{"formula": "kyawthuite (BiSbO4)", "xc": "r2SCANh", "heat of formation [eV per atom]": -1.50}